DFT results

## RhPd2In4 (I4/mmm), neutral In-on-Rh antisite, 28-atom cell, from the pure elements
DFT-HSE06 results
remark: doubtful: it includes the strain energy of another functional's geometry
defect formation enthalpy ΔH_f: 2.40 eV

## Al3La9O2 (P-3m1)
DFT-PBEsol results
N(E) within ~0.4 eV of E_F: 0.975 states/eV per atom

## Sb6Se4Te5 (P-1), neutral vacant selenium site (VSe) (6-fold site), supercell size: 30 atoms
DFT (LDA) results
theoretical largest energy gap near the Fermi level: 0.232 eV
theoretical HOMO-LUMO gap: 0.232 eV

## CuTi10Sb5 (C2), neutral copper-on-titanium antisite (CuTi) (6-fold site), supercell size: 32 atoms
DFT (LDA) results
N(E) within ~0.4 eV of E_F: 1.020 states/eV per atom

## FeHfBa2O6 (Fm-3m), neutral vacant oxygen site (VO), supercell size: 30 atoms
HISS results
cell spin magnetic moment: 14 μ_B
highest spin moment of any atom: 4.161 μ_B

## Cu3Pt3Ti2 (R32), (10-10)-oriented surface, slab thickness = 6.1 Å
DFT-PBEsol results
N(E) within ~0.2 eV of E_F: 0.758 states/eV per atom

## MoHfS2TeSe (Imm2)
DFT-HSE06 results
remark: doubtful: it includes the strain energy of another functional's geometry
E_mix (ref. Hf2S2TeSe and Mo2S2TeSe, both Imm2): 121.4 meV per atom

## ScRuGa (P-62m), neutral Ga vacancy (next to 3 Ru and 6 Sc), 27-atom cell, from the pure elements
r2SCAN+SOC results
defect formation enthalpy ΔH_f: 2.17 eV

## Cd4S3Se (C2/m), (0 1 0)-oriented surface, slab thickness = 3.9 Å
DFT (LDA) results
remark: doubtful: it includes the strain energy of another functional's geometry
E_surf: 0.59 J/m^2

## Cu4ScP2 (P42/mnm), neutral vacant scandium site (VSc), supercell size: 28 atoms
DFT-HSE06 results
N(E) within ~0.4 eV of E_F: 0.168 states/eV per atom

## CoCu3Al4 (P4/mmm), (110) surface, 4.1 Å film
PBEsol+DMFT results
highest long-lived on-site d-electron moment in the paramagnetic (PM) phase: 0.640 μ_B
max. instantaneous d moment: 1.440 μ_B
mass enhancement factor: 1.759

## Mn2WSi (P4/mmm), neutral vacant tungsten site (VW), supercell size: 32 atoms
DFT-PBEsol results
highest spin moment of any atom: 0.657 μ_B

## AgPdPt2Sc4 (R-3m), hafnium atom occupying a scandium lattice site (HfSc) (8-fold site), 1-in-16 replacement
DFT-HSE06 results
ΔE_sub: 0.63 eV

## Sc6SiS5 (C2/m), germanium atom occupying a silicon lattice site (GeSi), 1-in-4 replacement
DFT-HSE06 results
N(E) within ~0.4 eV of E_F: 0.354 states/eV per atom

## CuPtW (P4/nmm), (1 0 0)-oriented surface, slab thickness = 4.1 Å
BEEF-vdW results
work function Φ: 4.77 eV

## BiZnTi6 (P-6m2), neutral vacant titanium site (VTi) (site 1 of 2), supercell size: 24 atoms
DFT-PBEsol results
N(E) within ~0.4 eV of E_F: 1.238 states/eV per atom